Compound, Space group, System, Functional, Remark, Result
a-TiO2 (4.1 OH/nm²), -, "reaction O-H* + Hf(NMe2)4 → O-Hf(NMe2)3* + HNMe2 (Hf(NMe2)4 = tetrakis(dimethylamido)hafnium) at a full inhibitor layer of pyridine (bound by pyridine + H* → C5H6N*; 1.4 per nm²), less one molecule per cell,, surface cell area 1.46 nm²", HSE06-D3(BJ)//r2SCAN+rVV10, not checked against measurements; one patch of a glass that a learned potential made, reaction energy (from the separated reactants to the adsorbed products) -3.52 eV; reaction energy (from the separated reactants to the separated products) -2.13 eV
bare W(110) slab, -, "reaction MoCl5 → MoCl4* + Cl* at a full inhibitor layer of 1-hexyne (bound by BuCCH → C6H9* + ½ H2; 5.4 per nm²), surface cell area 1.48 nm²", optB88-vdW//r2SCAN+rVV10, not checked against measurements, reaction energy (from the separated reactants to the adsorbed products) 0.28 eV
vitreous Si2N2O, -, "reaction Si-O + NH3 → Si-NH2 + H-O of one molecule with one Si-O bond, attack on Si bonded to 3 O and 1 N, cleaving one typical 1.61 Å bond to O that bridges 2 Si at 122°", r2SCAN+rVV10, this method missed its lab check on reaction energies; a learned potential made the glass; other bonds change too; the attacked bond doesn't fully break, "reaction energy (from the free gas and the empty glass, negative if favourable) 1.91 eV"
gaseous SnEtCl3, -, name: trichloro(ethyl)tin, r2SCAN-D4//ωB97X-D3(BJ), not checked against measurements, vertical ionization energy 10.18 eV; adiabatic ionization energy 9.57 eV; vertical electron affinity 0.35 eV; adiabatic electron affinity 1.89 eV; anion vertical detachment energy 3.09 eV
a-SiO2 with 4.1 OH/nm², -, "reaction O-H* + SiH3(NiPr2) → O-SiH3* + HNiPr2 (first ligand exchange), 1.45 nm² supercell", transition-state theory on ωB97M-V//r2SCAN+rVV10 with a CCSD(T) cluster correction, r2SCAN+rVV10 missed its lab check on barriers; one patch of a glass that a learned potential made; the products lie above the transition state; the reference surface relaxed to a lower form, "log10 of the rate constant of crossing the barrier in s⁻¹ (from the adsorbed state, 100 °C) 8.2; log10 of the rate constant of crossing the barrier in s⁻¹ (from the adsorbed state, 200 °C) 9.0; log10 of the rate constant of crossing the barrier in s⁻¹ (from the adsorbed state, 300 °C) 9.6; log10 of the rate constant of crossing the barrier in s⁻¹ (from the adsorbed state, 400 °C) 10.0"
fluorinated silica glass (SiOF) at 7 at.% F (simulated as Si36F8O68), -, "reaction Si-F + HCl → Si-Cl + HF of one molecule with one Si-F bond, one site selected for low final-state energy, d(Si–F) = 1.58 Å, attacked Si with 1 F and 3 O neighbors, leaving F with 1 Si", r2SCAN on r2SCAN+rVV10 geometries, the same calculation in r2SCAN+rVV10 missed its lab check on reaction energies; the glass is a bond-switching model, "reaction energy (from the free gas and the empty glass, with the by-product removed to the gas, negative if favourable) 0.56 eV"
the gas-phase protolysis Al(CH3)2Cl + HN(CH3)2 → Al(N(CH3)2)(CH3)2 + HCl, -, -, collision-limit rate theory on PW6B95-D3(BJ)//ωB97X-D3(BJ), "the same calculation in ωB97M-V missed its lab check on rates; no saddle was found, and the real rate may be far lower; the pair may be trapped as a complex", "log10 of an upper bound on the rate constant in cm³ molecule⁻¹ s⁻¹ (100 °C, high-pressure limit) -21.7; log10 of an upper bound on the rate constant in cm³ molecule⁻¹ s⁻¹ (200 °C, high-pressure limit) -19.4; log10 of an upper bound on the rate constant in cm³ molecule⁻¹ s⁻¹ (300 °C, high-pressure limit) -17.9; log10 of an upper bound on the rate constant in cm³ molecule⁻¹ s⁻¹ (400 °C, high-pressure limit) -16.8"
HfZrO4, P-1, "C on O's site, an ordered alloy, on the 2i site with 1 Hf + 2 Zr + 1 O neighbours at a mean 2.20 Å, with the pure elements as reservoirs", HSE, not checked against measurements, formation energy with Fermi level at valence band top (charge 0) 9.20 eV; formation energy with Fermi level at valence band top (charge -1) 12.46 eV; formation energy with Fermi level at valence band top (charge -2) 15.88 eV
As on S's site in free-standing monolayer 1T-HfS2, -, -, dielectric-dependent range-separated hybrid r2SCAN, a further charge may be stable, most stable charge with Fermi level in mid gap -1 e; highest stable charge 2 e; lowest stable charge -1 e
gaseous MoH2F3⁺, -, "triplet, rearranged, cation of: trifluorodihydridomolybdenum", ωB97M-V//ωB97X-D3(BJ), "the singlet is spin-contaminated, so the true gap is probably about twice this", electronic energy of the singlet relative to the triplet 0.33 eV
"OH adsorbed on Si(100)-(2×1), with one OH and one H on each dimer, and every OH on the same side of the row", -, "coverage 0.85 per nm², reacted: its O on 2 Si, inserted into a surface bond, and in the surface 1 Si-Si bond opened", r2SCAN+rVV10, "not checked against measurements; electrons probably enter the slab's conduction band, so it's sensitive to the cell and method; other products may be lower", reactive adsorption energy from the gas (negative if exothermic) -2.83 eV
amorphous InGaZnO4 of low density (5.24 g/cm³), -, "O atom (bonded to 1 In and 2 Ga; 3.00 Å from the defect) at an O vacancy holding one H (charge +1; as H on metal; the missing O was bonded to 1 In and 2 Zn; nearest metals In at 1.9 Å, Zn at 2.2 Å, Zn at 2.3 Å, Zn at 3.3 Å and In at 4.1 Å)", HSE06 on r2SCAN geometries, such values missed their lab check; a learned potential made the glass; includes a lasting rearrangement of the glass, quadrupole coupling C_Q of ¹⁷O 4.98 MHz
reaction Rh(EtCp)(CO)2* + O* → Rh(cyclo[C(CHCH3)CHCHCHCH])(CO)2* + OH* on Rh(111), -, -, harmonic transition-state theory on RPBE//rev-vdW-DF2, "the barrier may be too low, as DFT didn't follow the whole path", "log10 of the forward rate constant in s⁻¹ (200 °C, per site at unit coverages) 3.5; log10 of the forward rate constant in s⁻¹ (300 °C, per site at unit coverages) 5.2; log10 of the forward rate constant in s⁻¹ (400 °C, per site at unit coverages) 6.4"
"H loss from cyclo[C(CHCH2)CHCHCHCH]* to the surface, giving cyclo[C(CHCH)CHCHCHCH]* + H*, on Ru(10-11)", -, -, harmonic transition-state theory on RPBE//rev-vdW-DF2, -, "log10 of the forward rate constant in s⁻¹ (200 °C) 9.3; log10 of the forward rate constant in s⁻¹ (300 °C) 10.0; log10 of the forward rate constant in s⁻¹ (400 °C) 10.5; log10 of the backward rate constant in s⁻¹ (300 °C, per site at unit coverages) 7.1"
hydroxylated (-111) surface of monoclinic ZrO2 with 4.5 bridging OH groups per nm², -, "surface Zr atom (bonded to 8 O; 1.9 Å below the adsorbate-free surface's top heavy atom) beside reacted SiH2Cl2 (split into SiH2 (on O) and 2 × Cl (on Zr)), surface coverage 0.75 nm⁻²", PBEsol ΔSCF on r2SCAN+rVV10 geometries, "its lab check passed, but had no case like this; other products may be lower; less sure for a transition metal in a compound", core-level Zr 3d5/2 binding-energy shift (relative to the substrate's own line) 0.08 eV
wurtzite GaN:Sc with 16.7% cation substitution and Sc columns running along the c axis, -, "Ga40Sc8N48 periodic cell, no epitaxial constraint, relaxed lattice", r2SCAN+rVV10, -, mean Bader charge of Ga 1.66 e; mean Bader charge of Sc 1.90 e; mean Bader charge of N -1.70 e
"H2O adsorption complex on OH-covered amorphous Ta2O5, with 4.7 OH groups/nm²", -, "non-dissociative adsorption, θ = 0.79 nm⁻²", ωB97M-V//r2SCAN+rVV10, "not checked against measurements; one small patch, and a learned potential made the glass; the surface is metastable, as it has a lower form", adsorption energy (negative if bound) -0.81 eV
β-Ga2O3, No. 12, "P-for-Ga substitution (P_Ga), Ga tetrahedral site, q = +2", r²SCAN, -, on-site force constant of P (softest direction) 53.0 eV/Å²; on-site force constant of P (intermediate direction) 57.8 eV/Å²; on-site force constant of P (stiffest direction) 60.6 eV/Å²
monoclinic (P21/c) ZrO2 with uncompensated vacancies on 1.56% of the O sites, -, "clamped to the polar phase's (111) plane at +2% biaxial strain, in its own lowest orientation, Zr32O63 cell", DFT-LDA, not checked against measurements, "mean static permittivity (at fixed strain) 21.0; static permittivity normal to the film (at fixed strain, with its long axis at about 55° to the film's normal, its twofold axis at about 55° to the film's normal and the normal within its obtuse angle) 21.5; mean optical permittivity 5.72; lowest principal static permittivity (at fixed strain) 17.7; middle principal static permittivity (at fixed strain) 22.1; highest principal static permittivity (at fixed strain) 23.1"
Mo(110) (clean surface), -, "W atom (bonded to 6 C, and to Mo of the surface) of intact adsorbed W(CO)6, surface coverage 0.89 nm⁻²", r2SCAN on r2SCAN+rVV10 geometries, "partly dissociated, with a bond stretched by over 18%", "Bader charge of W (ground state) 1.35 e; Bader charge of W (with the core hole, counting its charge) 0.98 e; adsorbate's gain of Bader electrons with the core hole (which overstates the charge transfer) 1.00"
amorphous In-Ga oxide (In:Ga = 1:1), -, nearest metal to an H on metal at an O vacancy holding two H (charge +2), LAK ΔSCF on r2SCAN geometries, not checked against measurements; a learned potential made the glass; some sites aren't minima in HSE06, scatter (1σ) of the core-level Ga 2p binding-energy shift (over 4 sites where that is Ga) 0.30 eV
amorphous In-Ga-O with In:Ga = 2:1, -, "O atom (neighbours Ga at 1.84 Å (which has 5 O), In at 2.08 Å (6 O), In at 2.25 Å (6 O); 2.83 Å from the defect) at interstitial H (charge 0; as H on metal; nearest metals In at 2.1 Å, Ga at 2.7 Å, In at 2.8 Å, In at 3.2 Å and Ga at 3.2 Å)", r²SCAN, a learned potential made the glass; the structure isn't a minimum in HSE06; this form is never the stable one in HSE06, net s spin on the atom (in its PAW sphere) 0.001 electrons; net p spin on the atom (in its PAW sphere) 0.036 electrons
β-Si3N4(0001) terminated with 6.0 NH2/nm² and 6.0 NH/nm², -, "etch step (*N)2(*NH)SiF + FNO(g) → (*N)2SiF2 + *NH(NO) (FNO breaking the Si-N back bond (to *NH)), 1.50 nm² supercell", HSE06-D3(BJ)//r2SCAN+rVV10 with a CCSD(T) cluster correction, r2SCAN+rVV10 missed its lab check on barriers; a lower path may exist, activation barrier (from the adsorbed state) 1.37 eV; transition-state energy (relative to the separated reactants) 1.18 eV; reverse barrier 0.37 eV; overall barrier (largest rise from any state to a later one) 1.37 eV
"Si(NHSiH3)3-NH2 + HCl reaction in water (Si–N bond breaking, silicon nitride cluster model)", -, "associative mechanism, 3 additional explicit waters, preformed etchant complex at 1 mol/L", ωB97M-V/C-PCM//B3LYP-D4, this method missed its lab check; ωB97M-V's Si-N barriers are far below those from measured etch rates, "Gibbs energy barrier at 25 °C (largest rise from the reactants or any minimum reached first) 64.8 kJ/mol; log10 of the Eyring rate per bond in s⁻¹ (25 °C, 1 mol/L of preassociated etchant) 1.4"
gas-phase reaction Sb(OtBu)3 + H2O → Sb(OH)(OtBu)2 + tBuOH, -, -, PBE0-D3(BJ), not checked against measurements, reaction enthalpy at 298 K 0.6 kJ/mol; reaction entropy at 298 K and 1 bar 43 J/(mol K)
a-InGaZnO (In:Ga:Zn = 5:1:3), -, "In atom (neighbours O at 2.08, 2.09, 2.11, 2.22 and 2.34 Å; nearest metal Ga at 3.13 Å; 2.48 Å from the defect) at an O vacancy (charge +1; the missing O was bonded to 3 In and 1 Zn; nearest metals Zn at 1.8 Å, In at 2.2 Å, In at 2.3 Å, In at 2.5 Å and In at 3.6 Å)", r²SCAN, a learned potential made the glass; it may ionize in a larger cell; this form is never the stable one in HSE06, net s spin on the atom (in its PAW sphere) 0.004 electrons; net p spin on the atom (in its PAW sphere) 0.000 electrons; net d spin on the atom (in its PAW sphere) 0.001 electrons
gas-phase dissociation GaMe2(NH3) → GaMe2 + NH3, -, -, PBE0-D3(BJ)//ωB97X-D3(BJ), not checked against measurements, bond dissociation energy at 0 K 0.56 eV
amorphous In-Zn-O with In:Zn = 5:1, -, "In atom (neighbours O at 2.09, 2.11, 2.15, 2.15 and 2.31 Å; nearest metal In at 3.09 Å; 2.41 Å from the defect) at an O vacancy (charge +1; the missing O was bonded to 3 In; nearest metals In at 2.3 Å, In at 2.4 Å, In at 2.8 Å, In at 3.0 Å and In at 3.2 Å)", LAK on r2SCAN geometries, a learned potential made the glass; it may ionize in a larger cell; this form is never the stable one in HSE06, net s spin on the atom (in its PAW sphere) 0.006 electrons; net p spin on the atom (in its PAW sphere) 0.004 electrons; net d spin on the atom (in its PAW sphere) 0.004 electrons
indium-doped wurtzite AlN (8.33% of cation sites) with dopants filling consecutive basal planes in turn, -, "monodomain state, Al44In4N48 cell at its equilibrium lattice parameters", r2SCAN+rVV10, not checked against measurements, "piezoelectric constant e33 1.42 C/m²; piezoelectric constant e31 -0.59 C/m²; piezoelectric constant e15 -0.35 C/m²; piezoelectric constant e31,f of a clamped film -0.99 C/m²"
the gas-phase dissociation TeCl → Te + Cl, -, -, CCSD(T)//ωB97X-D3(BJ), not checked against measurements, bond dissociation energy at 0 K 2.56 eV
the second intermediate in the aqueous cleavage of the Si-O bond of Si(OH)3-OAl(OH)2(H2O) (a cluster model of a silicate of Al) by water, -, "3 further explicit waters, in pure water, associative path; at this point: adduct", B3LYP-D4/C-PCM, -, Si-O distance (bond to the leaving group) 1.973 Å
O vacancy near the interface of SiO2 on polar GaN surfaces, -, "2.7 Å inside the a-SiO2 layer, measured from interface 2 with the N-face (000-1) of GaN, site bonded to 2 Si atoms, with the Fermi level at the GaN VBM and the O2 molecule as the chemical-potential reference", r²SCAN, one site in one model; not converged with the cell's size; not checked against measurements, formation energy (charge +2) 0.58 eV